compound; symmetry; theory; surface energy [J/m²]
Sc2Te(100) surface; Pnma, No. 62; r2SCAN meta-GGA; 0.80